Crystal  Symmetry  Method  Shear elastic modulus [GPa]  Modulus of elasticity in tension [GPa]
GaYTe2  R-3m  r2SCAN+rVV10  26  63
Li8TiS6  P63cm  DFT-r2SCAN  21  53
NiCoSi4  R-3m  DFT-r2SCAN  87.7  228
ScReSi  Pnma  DFT-r2SCAN  103  260
Th2BI2  R-3m  r2SCAN+rVV10  21  52
CoMn2Ge  Imm2  DFT-r2SCAN  44  117
Sn5Rh3Tb2  Cmc2_1  DFT-r2SCAN  46  120
In3PTe3  R3m  r2SCAN+rVV10  18  46
Sc2N  R-3m  r2SCAN+rVV10  57  145
Cd8Pt4Ca3  Fm-3m  DFT-PBEsol  29  77
Y5AlS4  I4/m  DFT-r2SCAN  52  129
GeAs4Te7  P-3m1  r2SCAN+D4  25  60
Na2CuGaO4  P2/m  r2SCAN+U  63  155
1T-TiSe2  -  r2SCAN+rVV10  25  61
Sc2AlTi2N3  P63/mmc  DFT-r2SCAN  144  341
Nb7Ta3  C2/m  DFT-r2SCAN  40  111
V2CoSe4  C2/m  DFT-r2SCAN  44  109
Bi2Y2O  C2/m  r2SCAN+rVV10  30  78
LaMo5O8  P21/c  DFT-r2SCAN  97  251
Ga2Au3Ca2  Cmcm  DFT-PBEsol  22  60
YMg3Ga2  Immm  DFT-r2SCAN  36  89
Al12CaO19  P6_3/mmc  r2SCAN+rVV10  121  307
AlGaCo2  P4/mmm  DFT-r2SCAN  107  270
Sc4GeS2  Cmcm  DFT-r2SCAN  52  133
NiNbO4  I41md  DFT-r2SCAN  89  231
HgPt2S3  P-3m1  DFT-r2SCAN  27  71
Sc2MgTe4  Fd-3m  DFT-r2SCAN  17  45
HfTi2N3  Immm  DFT-r2SCAN  180  444
Sn2Ru  I4/mcm  DFT-PBEsol  70  180
Os2TaTm  P4/mmm  DFT-r2SCAN  112  285
antifluorite Li2S  Fm-3m  r2SCAN+rVV10  36  84
Zr4Co7Si6  Im-3m  DFT-r2SCAN  125  308